Relaxed structures from a DFT study of an adlayer of CH3CH(CH2)CH3 on Al-terminated Ni2Al3(10-11)

They can include metastable forms and reference structures, such as a clean host or a free molecule. Learned potentials proposed many of the starting structures, and made any amorphous part.

A slab (Al60C24H54Ni30), relaxed in rev-vdW-DF2 with the first 50 atoms held:
168
Lattice="11.7163 0 0 -5.5533 10.3166 0 0 0 27.5" pbc="T T F"
Al 5.361 1.13 6
Al 1.908 3.193 6
Al -1.546 5.256 6
Al 6.716 7.32 6
Al 3.262 9.383 6
Al 2.685 0.572 6.107
Al 8.154 1.882 6.054
Al -0.769 2.635 6.107
Al 4.7 3.946 6.054
Al 7.493 4.698 6.107
Al 1.246 6.009 6.054
Al 4.039 6.762 6.107
Al -2.208 8.072 6.054
Al 0.585 8.825 6.107
Al 6.055 10.136 6.054
Ni 9.837 0.777 7.418
Ni 6.383 2.841 7.418
Ni 2.929 4.904 7.418
Ni -0.524 6.967 7.418
Ni -3.978 9.031 7.418
Ni 7.162 0.221 7.528
Ni 3.708 2.284 7.528
Ni 0.254 4.348 7.528
Ni -3.2 6.411 7.528
Ni 5.063 8.474 7.528
Al 2.598 0.427 8.839
Al -0.856 2.49 8.839
Al 7.407 4.553 8.839
Al 3.953 6.617 8.839
Al 0.499 8.68 8.839
Al 5.391 1.179 8.892
Al 8.184 1.932 8.946
Al 1.937 3.243 8.892
Al 4.73 3.995 8.946
Al -1.517 5.306 8.892
Al 1.276 6.059 8.946
Al 6.746 7.369 8.892
Al -2.178 8.122 8.946
Al 3.292 9.433 8.892
Al 6.085 10.185 8.946
Ni 7.074 0.074 10.257
Ni 3.62 2.138 10.257
Ni 0.166 4.201 10.257
Ni -3.287 6.264 10.257
Ni 4.975 8.328 10.257
Ni 0.945 1.582 10.366
Ni 9.207 3.645 10.366
Ni 5.753 5.708 10.366
Ni 2.299 7.771 10.366
Ni -1.155 9.835 10.366
Al 8.119 1.825 11.597
Al 4.659 3.889 11.595
Al 1.208 5.968 11.608
Al 6.039 10.066 11.65
Al 5.423 1.243 11.689
Al 1.98 3.306 11.693
Al -1.442 5.378 11.689
Al 6.783 7.459 11.695
Al -2.254 7.989 11.727
Al 3.332 9.517 11.692
Al 2.652 0.495 11.831
Al -0.812 2.569 11.784
Al 7.462 4.655 11.797
Al 4.018 6.714 11.796
Al 0.535 8.765 11.824
Ni 6.423 2.908 13.147
Ni 2.956 5.015 13.145
Ni 9.939 0.858 13.215
Ni 0.81 1.397 13.24
Ni 9.056 3.443 13.189
Ni 5.628 5.474 13.212
Ni 2.194 7.557 13.209
Ni -0.531 7.119 13.306
Ni -3.859 9.067 13.3
Ni -1.283 9.622 13.339
Al -1.909 5.424 14.248
Al 5.364 1.097 14.321
Al 7.965 1.498 14.283
Al 1.866 3.205 14.323
Al 4.466 3.608 14.292
Al 0.942 5.647 14.287
Al 6.922 7.123 14.284
Al 3.384 9.278 14.312
Al 5.944 9.789 14.407
Al 2.572 0.545 14.742
Al -0.829 2.74 14.672
Al 4.021 6.617 14.738
Al 7.316 4.387 14.833
Al 0.679 8.795 14.759
Al -2.221 8.015 14.986
H 8.34 0.513 16.599
H 5.596 2.026 16.61
H 9.408 2.604 16.644
H 2.805 5.47 16.633
C 3.814 5.925 16.637
C 2.827 0.86 16.716
H 3.56 1.679 16.697
C -1.216 2.782 16.651
H 4.501 5.054 16.657
H 0.428 5.278 16.675
H 1.734 7.622 16.713
C 1.031 8.474 16.738
H -3.402 6.865 16.791
C 7.224 4.376 16.864
C -2.792 7.773 16.954
H -0.802 1.845 17.051
H 8.192 4.826 17.136
H 6.487 5.166 17.084
H 0.081 8.042 17.094
H -3.538 8.573 17.077
H -5.307 10.112 17.082
H -2.176 10.311 17.11
H 1.174 2.117 17.199
H 5.628 7.934 17.174
H 3.635 9.429 17.289
H -1.753 4.693 17.476
C 2.843 10.171 17.481
C 5.62 2.536 17.588
H 4.805 3.278 17.597
H 1.225 4.008 17.633
C 0.353 4.675 17.598
C 1.722 1.296 17.69
H 7.746 2.434 17.67
C -0.978 3.928 17.665
C 6.965 3.197 17.825
C 1.498 9.511 17.783
H 0.744 10.314 17.788
C 3.973 6.729 17.932
H 3.229 7.532 17.887
C 0.698 0.209 18.005
H -1.142 6.957 18.118
C 5.337 7.391 18.088
H 8.732 0.477 18.327
H 6.124 6.655 18.302
C -2.05 7.56 18.299
H 5.386 1.785 18.358
H 0.438 5.38 18.441
H -0.995 9.499 18.434
H -4.408 9.68 18.546
H -0.127 0.594 18.625
H 2.878 2.798 18.787
H 8.434 5.836 18.858
H 5.33 8.113 18.922
C 2.327 1.867 18.985
C -1.65 8.845 19.02
C -1.175 3.405 19.097
H 2.603 5.521 19.14
H 9.639 2.783 19.18
H 4.302 5.014 19.246
C 3.639 5.89 19.172
C 1.572 8.933 19.219
C 7.024 3.616 19.303
C -2.92 6.774 19.288
H -2.551 9.415 19.28
H 3.033 1.159 19.442
H -0.318 2.783 19.392
H 0.885 8.09 19.365
H 6.25 4.367 19.527
H 2.584 8.576 19.452
H 7.991 4.044 19.584
H -3.801 7.367 19.583
H 1.553 2.093 19.735
H -1.252 4.23 19.823
H 6.841 2.745 19.956
H -1.138 8.609 19.964
H 1.325 9.708 19.963
H 3.761 6.477 20.097
H -2.356 6.538 20.205

A slab (Al60C24H54Ni30), relaxed in rev-vdW-DF2 with the first 50 atoms held:
168
Lattice="11.7163 0 0 -5.5533 10.3166 0 0 0 27.5" pbc="T T F"
Al 5.361 1.13 6
Al 1.908 3.193 6
Al -1.546 5.256 6
Al 6.716 7.32 6
Al 3.262 9.383 6
Al 2.685 0.572 6.107
Al 8.154 1.882 6.054
Al -0.769 2.635 6.107
Al 4.7 3.946 6.054
Al 7.493 4.698 6.107
Al 1.246 6.009 6.054
Al 4.039 6.762 6.107
Al -2.208 8.072 6.054
Al 0.585 8.825 6.107
Al 6.055 10.136 6.054
Ni 9.837 0.777 7.418
Ni 6.383 2.841 7.418
Ni 2.929 4.904 7.418
Ni -0.524 6.967 7.418
Ni -3.978 9.031 7.418
Ni 7.162 0.221 7.528
Ni 3.708 2.284 7.528
Ni 0.254 4.348 7.528
Ni -3.2 6.411 7.528
Ni 5.063 8.474 7.528
Al 2.598 0.427 8.839
Al -0.856 2.49 8.839
Al 7.407 4.553 8.839
Al 3.953 6.617 8.839
Al 0.499 8.68 8.839
Al 5.391 1.179 8.892
Al 8.184 1.932 8.946
Al 1.937 3.243 8.892
Al 4.73 3.995 8.946
Al -1.517 5.306 8.892
Al 1.276 6.059 8.946
Al 6.746 7.369 8.892
Al -2.178 8.122 8.946
Al 3.292 9.433 8.892
Al 6.085 10.185 8.946
Ni 7.074 0.074 10.257
Ni 3.62 2.138 10.257
Ni 0.166 4.201 10.257
Ni -3.287 6.264 10.257
Ni 4.975 8.328 10.257
Ni 0.945 1.582 10.366
Ni 9.207 3.645 10.366
Ni 5.753 5.708 10.366
Ni 2.299 7.771 10.366
Ni -1.155 9.835 10.366
Al 8.118 1.825 11.591
Al 4.659 3.877 11.61
Al 1.199 5.965 11.638
Al 6.038 10.074 11.626
Al 5.426 1.234 11.697
Al 1.984 3.316 11.694
Al -1.453 5.379 11.7
Al 6.769 7.468 11.683
Al -2.256 7.988 11.723
Al 3.332 9.507 11.696
Al 2.656 0.501 11.834
Al -0.804 2.581 11.786
Al 7.471 4.652 11.792
Al 4.003 6.7 11.784
Al 0.534 8.758 11.814
Ni 6.418 2.919 13.134
Ni 9.925 0.867 13.164
Ni 0.818 1.383 13.229
Ni 9.055 3.428 13.202
Ni 2.961 5.02 13.206
Ni 5.643 5.481 13.185
Ni 2.199 7.569 13.248
Ni -0.51 7.103 13.289
Ni -3.861 9.062 13.292
Ni -1.285 9.631 13.315
Al 7.026 7.063 14.238
Al 5.283 1.155 14.33
Al 7.934 1.497 14.27
Al 1.867 3.189 14.322
Al 4.497 3.655 14.345
Al -1.799 5.338 14.293
Al 3.336 9.343 14.332
Al 5.905 9.752 14.341
Al 0.983 5.692 14.364
Al 4.094 6.708 14.648
Al -0.842 2.629 14.677
Al 0.654 8.854 14.714
Al 2.534 0.492 14.809
Al 7.331 4.421 14.831
Al -2.206 7.941 14.902
C -1.11 2.291 16.634
H 7.285 2.618 16.59
C 4.736 6.738 16.563
H 5.654 7.362 16.56
H 9.533 2.045 16.695
C 7.378 3.715 16.747
H 5.087 5.713 16.748
H -3.784 7.859 16.747
C 0.647 8.941 16.731
H 8.57 0.047 16.821
C 2.743 0.772 16.82
H -0.606 1.327 16.809
H 6.45 9.633 16.845
H 3.126 1.809 16.874
H 0.617 4.656 16.871
H 2.089 6.179 16.855
C -2.686 7.814 16.88
H -0.39 8.643 16.948
H 6.07 0.76 17.018
H 4.571 3.756 16.969
H 8.434 3.873 17.015
H 3.627 0.165 17.081
H 1.263 8.112 17.106
H -2.701 5.731 17.427
H 3.447 8.192 17.44
H -2.433 8.763 17.372
H 1.405 3.197 17.45
H -0.286 6.447 17.514
C 0.948 10.201 17.553
C 0.598 3.909 17.675
H -1.501 4.116 17.664
C 3.82 7.189 17.698
C 7.989 0.145 17.755
H 1.054 1.576 17.783
C -0.789 3.278 17.764
C 2.635 6.249 17.812
C 1.652 0.675 17.913
H 5.18 2.377 17.897
C 5.118 3.474 17.889
C -2.422 6.692 17.895
C -4.92 9.855 17.875
C 6.514 4.09 17.962
H 6.419 5.187 17.994
H 8.166 1.154 18.147
H 2.973 5.234 18.064
H -4.527 8.923 18.288
C -0.974 6.609 18.352
H 2.855 9.75 18.484
H 5.904 10.132 18.459
H 0.863 4.415 18.613
H 1.919 6.571 18.584
H 4.495 3.78 18.745
H 7.353 6.86 18.925
H -0.677 7.54 18.856
H -0.787 9.965 18.872
C 0.295 10.129 18.94
H 5.371 7.967 19.041
H -0.843 5.789 19.074
C -3.289 6.88 19.15
C 4.512 7.285 19.063
H 9.695 2.213 19.232
C -1.027 2.673 19.157
C 2.261 0.765 19.319
C 7.16 3.667 19.288
H 2.93 1.635 19.412
H -0.285 1.897 19.391
H 7.202 2.572 19.378
H 8.184 4.051 19.376
H 4.869 6.295 19.391
H 6.015 0.733 19.521
H 0.729 9.292 19.513
H -3.058 7.847 19.627
H -2.708 10.179 19.555
H 3.81 7.652 19.831
H -0.951 3.446 19.941
H -3.084 6.095 19.894
H 1.478 0.853 20.09
H 6.579 4.048 20.146

A slab (Al60C24H54Ni30), relaxed in rev-vdW-DF2 with the first 50 atoms held:
168
Lattice="11.7163 0 0 -5.5533 10.3166 0 0 0 27.5" pbc="T T F"
Al 5.361 1.13 6
Al 1.908 3.193 6
Al -1.546 5.256 6
Al 6.716 7.32 6
Al 3.262 9.383 6
Al 2.685 0.572 6.107
Al 8.154 1.882 6.054
Al -0.769 2.635 6.107
Al 4.7 3.946 6.054
Al 7.493 4.698 6.107
Al 1.246 6.009 6.054
Al 4.039 6.762 6.107
Al -2.208 8.072 6.054
Al 0.585 8.825 6.107
Al 6.055 10.136 6.054
Ni 9.837 0.777 7.418
Ni 6.383 2.841 7.418
Ni 2.929 4.904 7.418
Ni -0.524 6.967 7.418
Ni -3.978 9.031 7.418
Ni 7.162 0.221 7.528
Ni 3.708 2.284 7.528
Ni 0.254 4.348 7.528
Ni -3.2 6.411 7.528
Ni 5.063 8.474 7.528
Al 2.598 0.427 8.839
Al -0.856 2.49 8.839
Al 7.407 4.553 8.839
Al 3.953 6.617 8.839
Al 0.499 8.68 8.839
Al 5.391 1.179 8.892
Al 8.184 1.932 8.946
Al 1.937 3.243 8.892
Al 4.73 3.995 8.946
Al -1.517 5.306 8.892
Al 1.276 6.059 8.946
Al 6.746 7.369 8.892
Al -2.178 8.122 8.946
Al 3.292 9.433 8.892
Al 6.085 10.185 8.946
Ni 7.074 0.074 10.257
Ni 3.62 2.138 10.257
Ni 0.166 4.201 10.257
Ni -3.287 6.264 10.257
Ni 4.975 8.328 10.257
Ni 0.945 1.582 10.366
Ni 9.207 3.645 10.366
Ni 5.753 5.708 10.366
Ni 2.299 7.771 10.366
Ni -1.155 9.835 10.366
Al 8.117 1.825 11.594
Al 4.658 3.889 11.597
Al 1.21 5.968 11.609
Al 5.419 1.243 11.692
Al 1.98 3.308 11.693
Al -1.443 5.383 11.679
Al 6.783 7.459 11.696
Al -2.256 7.989 11.728
Al 3.333 9.517 11.693
Al 6.041 10.066 11.651
Al 2.654 0.495 11.834
Al -0.805 2.57 11.788
Al 7.46 4.657 11.796
Al 4.015 6.717 11.8
Al 0.534 8.766 11.823
Ni 6.425 2.912 13.139
Ni 9.938 0.862 13.219
Ni 0.818 1.386 13.249
Ni 9.058 3.44 13.181
Ni 2.96 5.012 13.158
Ni 5.617 5.479 13.217
Ni 2.185 7.559 13.222
Ni -0.528 7.112 13.296
Ni -3.86 9.07 13.306
Ni -1.282 9.616 13.336
Al -1.858 5.39 14.242
Al 5.371 1.097 14.322
Al 7.965 1.514 14.281
Al 1.884 3.188 14.321
Al 4.476 3.598 14.296
Al 0.948 5.64 14.288
Al 6.881 7.149 14.29
Al 3.366 9.294 14.316
Al 5.937 9.794 14.411
Al -0.825 2.738 14.672
Al 3.995 6.639 14.74
Al 2.602 0.542 14.765
Al 7.32 4.45 14.798
Al 0.653 8.794 14.761
Al -2.24 7.977 14.966
H 7.857 2.781 16.562
H 0.658 5.235 16.626
H 4.905 5.364 16.646
H 8.108 0.633 16.652
C -0.95 2.725 16.682
H 4.776 3.325 16.726
C 7.555 3.839 16.727
H 3.149 5.251 16.674
C 3.984 5.975 16.653
H -3.361 6.651 16.697
C 2.957 0.675 16.756
H 3.805 1.372 16.788
H 1.657 7.659 16.753
C 0.932 8.494 16.752
H 9.754 2.334 16.881
C -2.818 7.59 16.921
H -0.293 1.893 16.956
H 8.484 4.338 17.041
H -5.193 10.129 17.002
H -0.018 8.04 17.079
H -3.622 8.33 17.073
H -2.18 10.019 17.053
H 5.334 8.308 17.18
H 3.462 9.542 17.248
H 5.687 1.944 17.375
H 1.457 2.059 17.355
H -1.515 4.641 17.494
C 2.661 10.257 17.501
C 5.358 2.973 17.595
H 1.475 3.984 17.591
C 0.598 4.649 17.562
C -0.723 3.89 17.67
C 1.909 1.149 17.776
C 1.347 9.539 17.81
H 0.55 10.306 17.836
C 6.567 3.834 17.896
C 3.972 6.798 17.943
H 3.104 7.469 17.902
C 0.789 0.133 17.972
H 6.241 4.871 18.082
H -1.151 6.797 18.075
H 6.125 7.031 18.116
C 5.221 7.658 18.061
C -2.093 7.343 18.27
H 8.568 0.53 18.362
H 4.669 2.932 18.447
H 0.698 5.372 18.388
H -4.405 9.543 18.473
H -0.038 0.54 18.574
H -1.137 9.316 18.565
H 8.46 5.537 18.665
H 5.197 8.296 18.959
C 2.503 1.555 19.144
H 7.439 2.233 19.092
H 2.839 2.602 19.139
C -0.868 3.388 19.116
H 2.902 5.301 19.137
C -1.771 8.592 19.087
H 9.947 2.773 19.24
C 7.169 3.295 19.206
C 3.796 5.938 19.204
C -2.952 6.454 19.176
C 1.463 8.941 19.233
H 3.363 0.931 19.422
H 0 2.769 19.391
H 4.666 5.283 19.369
H 0.803 8.077 19.377
H 2.491 8.608 19.437
H -2.702 9.101 19.369
H 8.064 3.839 19.524
H 7.849 6.986 19.485
H -0.916 4.225 19.831
H 1.753 1.464 19.946
H 6.428 3.361 20.021
H -1.266 8.311 20.023
H 1.211 9.695 19.996
H -2.406 6.175 20.093
H 3.69 6.574 20.098

A slab (Al60C24H54Ni30), relaxed in rev-vdW-DF2 with the first 50 atoms held:
168
Lattice="11.7163 0 0 -5.5533 10.3166 0 0 0 27.5" pbc="T T F"
Al 5.361 1.13 6
Al 1.908 3.193 6
Al -1.546 5.256 6
Al 6.716 7.32 6
Al 3.262 9.383 6
Al 2.685 0.572 6.107
Al 8.154 1.882 6.054
Al -0.769 2.635 6.107
Al 4.7 3.946 6.054
Al 7.493 4.698 6.107
Al 1.246 6.009 6.054
Al 4.039 6.762 6.107
Al -2.208 8.072 6.054
Al 0.585 8.825 6.107
Al 6.055 10.136 6.054
Ni 9.837 0.777 7.418
Ni 6.383 2.841 7.418
Ni 2.929 4.904 7.418
Ni -0.524 6.967 7.418
Ni -3.978 9.031 7.418
Ni 7.162 0.221 7.528
Ni 3.708 2.284 7.528
Ni 0.254 4.348 7.528
Ni -3.2 6.411 7.528
Ni 5.063 8.474 7.528
Al 2.598 0.427 8.839
Al -0.856 2.49 8.839
Al 7.407 4.553 8.839
Al 3.953 6.617 8.839
Al 0.499 8.68 8.839
Al 5.391 1.179 8.892
Al 8.184 1.932 8.946
Al 1.937 3.243 8.892
Al 4.73 3.995 8.946
Al -1.517 5.306 8.892
Al 1.276 6.059 8.946
Al 6.746 7.369 8.892
Al -2.178 8.122 8.946
Al 3.292 9.433 8.892
Al 6.085 10.185 8.946
Ni 7.074 0.074 10.257
Ni 3.62 2.138 10.257
Ni 0.166 4.201 10.257
Ni -3.287 6.264 10.257
Ni 4.975 8.328 10.257
Ni 0.945 1.582 10.366
Ni 9.207 3.645 10.366
Ni 5.753 5.708 10.366
Ni 2.299 7.771 10.366
Ni -1.155 9.835 10.366
Al 8.121 1.824 11.595
Al 4.661 3.888 11.607
Al 1.202 5.967 11.614
Al 6.045 10.061 11.645
Al 5.426 1.246 11.686
Al 1.985 3.316 11.675
Al -1.453 5.379 11.693
Al 6.779 7.452 11.71
Al -2.262 7.991 11.725
Al 3.333 9.513 11.691
Al 2.66 0.501 11.837
Al -0.802 2.567 11.782
Al 7.465 4.662 11.802
Al 4.013 6.714 11.8
Al 0.528 8.762 11.809
Ni 6.429 2.923 13.134
Ni 9.934 0.856 13.194
Ni 0.831 1.377 13.234
Ni 9.065 3.432 13.188
Ni 2.959 5.009 13.161
Ni 5.617 5.488 13.229
Ni 2.183 7.564 13.219
Ni -0.525 7.107 13.283
Ni -3.861 9.071 13.31
Ni -1.29 9.622 13.325
Al 5.334 1.132 14.314
Al 7.958 1.514 14.288
Al 1.893 3.182 14.293
Al 4.498 3.634 14.326
Al -1.786 5.34 14.281
Al 0.966 5.662 14.306
Al 6.859 7.155 14.313
Al 3.353 9.308 14.317
Al 5.928 9.79 14.397
Al -0.814 2.668 14.653
Al 3.966 6.651 14.745
Al 0.648 8.821 14.698
Al 2.589 0.513 14.819
Al 7.359 4.464 14.8
Al -2.262 7.909 14.925
C -0.877 2.448 16.643
H 7.542 2.651 16.569
C 7.552 3.758 16.698
H 0.786 4.985 16.724
H 3.082 5.298 16.7
C 3.876 6.064 16.677
C 0.708 8.889 16.709
H 3.14 10.287 16.68
C 2.983 0.864 16.803
H -0.239 1.571 16.822
H 3.479 1.849 16.764
H 9.814 2.09 16.842
H 4.825 5.505 16.755
H -3.806 7.941 16.826
H 4.851 3.43 16.889
H 8.601 3.996 16.934
C -2.705 7.866 16.93
H 3.806 0.167 17.038
H 6.228 0.698 17.015
H -0.34 8.661 16.954
H -5.042 9.924 17.033
H 1.276 8.008 17.052
H 4.88 8.646 17.108
H 1.615 3.513 17.227
H -2.41 8.832 17.36
C 0.813 4.212 17.511
H -1.305 4.344 17.536
C 1.108 10.127 17.524
C 8.164 0.029 17.648
H -2.739 5.814 17.594
H -0.301 6.532 17.575
C -0.558 3.544 17.673
H 1.43 1.881 17.806
C 5.359 3.324 17.864
C 6.675 4.09 17.914
H 6.465 5.176 17.909
C 3.768 6.959 17.915
H 5.878 7.393 17.86
H 2.826 7.527 17.853
C 4.926 7.94 17.949
C 1.969 0.944 17.964
H 5.542 2.251 18.011
C -2.431 6.793 17.999
C -4.652 10.179 18.036
H 8.388 1.015 18.081
H 3.053 9.589 18.309
H 1.125 4.712 18.439
C -0.971 6.711 18.423
H -4.277 9.253 18.478
H 0.048 0.2 18.643
H 4.651 3.657 18.635
H -0.661 7.651 18.9
H 4.959 8.517 18.885
H -0.553 9.95 18.942
C 0.537 10.068 18.947
C -0.73 3.019 19.109
H 7.386 7.037 19.112
H 10.023 2.502 19.228
C 7.375 3.765 19.24
H 2.969 5.378 19.22
H -0.825 5.909 19.161
C 3.725 6.177 19.236
C 2.649 1.071 19.334
H 3.401 1.873 19.347
H 7.553 2.681 19.325
H 8.345 4.27 19.321
C -3.245 7.052 19.28
H 0.066 2.309 19.372
H 6.331 0.66 19.522
H 4.702 5.715 19.452
H 0.97 9.209 19.488
H 3.149 0.131 19.614
H -2.979 8.034 19.704
H -0.691 3.84 19.845
H -3.015 6.297 20.048
H 1.907 1.287 20.121
H 6.757 4.069 20.101
H 3.489 6.852 20.075

A slab (Al60C28H63Ni30), relaxed in rev-vdW-DF2 with the first 50 atoms held:
181
Lattice="11.7163 0 0 -5.5533 10.3166 0 0 0 27.5" pbc="T T F"
Al 5.361 1.13 6
Al 1.908 3.193 6
Al -1.546 5.256 6
Al 6.716 7.32 6
Al 3.262 9.383 6
Al 2.685 0.572 6.107
Al 8.154 1.882 6.054
Al -0.769 2.635 6.107
Al 4.7 3.946 6.054
Al 7.493 4.698 6.107
Al 1.246 6.009 6.054
Al 4.039 6.762 6.107
Al -2.208 8.072 6.054
Al 0.585 8.825 6.107
Al 6.055 10.136 6.054
Ni 9.837 0.777 7.418
Ni 6.383 2.841 7.418
Ni 2.929 4.904 7.418
Ni -0.524 6.967 7.418
Ni -3.978 9.031 7.418
Ni 7.162 0.221 7.528
Ni 3.708 2.284 7.528
Ni 0.254 4.348 7.528
Ni -3.2 6.411 7.528
Ni 5.063 8.474 7.528
Al 2.598 0.427 8.839
Al -0.856 2.49 8.839
Al 7.407 4.553 8.839
Al 3.953 6.617 8.839
Al 0.499 8.68 8.839
Al 5.391 1.179 8.892
Al 8.184 1.932 8.946
Al 1.937 3.243 8.892
Al 4.73 3.995 8.946
Al -1.517 5.306 8.892
Al 1.276 6.059 8.946
Al 6.746 7.369 8.892
Al -2.178 8.122 8.946
Al 3.292 9.433 8.892
Al 6.085 10.185 8.946
Ni 7.074 0.074 10.257
Ni 3.62 2.138 10.257
Ni 0.166 4.201 10.257
Ni -3.287 6.264 10.257
Ni 4.975 8.328 10.257
Ni 0.945 1.582 10.366
Ni 9.207 3.645 10.366
Ni 5.753 5.708 10.366
Ni 2.299 7.771 10.366
Ni -1.155 9.835 10.366
Al 2.597 0.421 11.642
Al 8.086 1.842 11.605
Al 6.007 10.072 11.604
Al 5.432 1.229 11.739
Al -0.824 2.588 11.739
Al 2.017 3.314 11.686
Al -1.447 5.392 11.667
Al 6.781 7.474 11.659
Al -2.233 7.95 11.716
Al 0.553 8.701 11.747
Al 3.319 9.511 11.68
Al 4.645 3.876 11.754
Al 7.426 4.658 11.827
Al 1.223 5.92 11.786
Al 4.013 6.702 11.877
Ni 9.926 0.869 13.125
Ni 0.811 1.431 13.119
Ni 9.072 3.483 13.145
Ni -1.237 9.666 13.105
Ni -3.849 9.112 13.218
Ni 6.393 2.943 13.314
Ni 5.638 5.471 13.339
Ni -0.433 7.106 13.31
Ni 2.976 5.048 13.395
Ni 2.205 7.559 13.378
Al -1.549 5.281 14.25
Al 6.919 7.206 14.238
Al 2.742 0.748 14.29
Al 8.017 1.578 14.296
Al 1.679 3.345 14.259
Al 3.391 9.35 14.295
Al 5.962 9.833 14.33
Al 5.307 1.133 14.387
Al 0.641 8.983 14.534
Al -0.88 2.583 14.578
Al -2.221 8.034 14.745
Al 4.471 3.686 14.788
Al 7.509 4.526 14.858
Al 4.114 6.664 14.908
Al 1.051 5.924 14.985
H 0.496 0.649 16.123
H 1.914 2.372 16.221
H 5.094 0.601 16.325
C 0.328 10.114 16.311
C -1.195 2.561 16.539
H 5.845 7.456 16.485
H 9.553 3.078 16.627
H 2.724 8.949 16.65
C -2.204 7.736 16.746
H 9.573 0.703 16.843
H 7.559 1.064 16.761
C 4.525 3.537 16.825
H -2.36 6.647 16.798
C 4.786 7.301 16.8
H 0.878 7.495 16.758
H 4.388 8.324 16.781
H -0.263 9.317 16.79
H 2.871 0.086 16.889
C 7.383 4.914 16.879
H 6.297 5.066 16.86
C -0.06 0.354 17.039
H -0.454 3.227 17.003
H 5.552 3.198 17.031
H 7.782 5.931 16.995
C 1.094 6.433 16.982
H 5.848 9.605 16.998
H 1.882 3.948 17.081
H -1.17 7.862 17.092
C 2.115 2.88 17.188
H 4.466 4.572 17.189
H 2.166 6.454 17.22
C 6.986 0.249 17.266
C 10.437 1.23 17.273
H 3.811 1.618 17.341
H -4.153 8.469 17.293
C 3.551 2.65 17.608
C 2.378 9.433 17.576
C -3.135 8.463 17.723
H 0.671 0.473 17.842
H 1.404 2.441 17.897
H 7.785 3.011 17.852
H -0.787 6.031 17.932
C -2.662 9.89 17.867
H -1.797 4.389 17.985
C 7.757 4.079 18.136
H 3.245 9.77 18.148
H 1.878 8.658 18.157
H -1.629 9.913 18.241
C 0.251 6.134 18.264
H 5.736 6.144 18.312
C 4.908 6.86 18.288
H 5.847 1.714 18.4
H 3.297 5.377 18.391
H 2.29 0.151 18.58
C 6.446 0.818 18.576
H 0.347 3.957 18.572
C 9.114 4.464 18.713
C 10.229 1.375 18.788
H -0.079 8.253 18.818
H 6.093 8.655 18.813
H 9.258 1.823 19.027
H 5.727 4.08 19.02
C 3.723 6.199 18.968
H 5.82 0.079 19.101
C 0.557 4.887 19.1
H -2.629 5.493 19.081
C -3.224 7.86 19.131
H -0.705 2.024 19.215
C 3.605 2.714 19.152
H 2.929 6.929 19.157
H 7.881 6.952 19.151
C 5.296 8.025 19.213
H 10.296 0.406 19.304
H 7.269 1.088 19.255
C 6.771 4.209 19.312
C 0.255 7.307 19.266
H 4.419 8.659 19.408
H 3.34 3.704 19.534
H 1.595 4.859 19.452
H -2.229 7.622 19.521
H 2.876 2.002 19.572
H 4.583 2.453 19.569
H 9.371 3.825 19.57
H 1.246 7.473 19.712
H 6.867 5.194 19.797
H -3.686 8.576 19.829
H 4.037 5.801 19.948
H -0.087 4.895 19.993
H 7.008 3.454 20.081
H -0.421 7.081 20.105
H 5.632 7.636 20.188
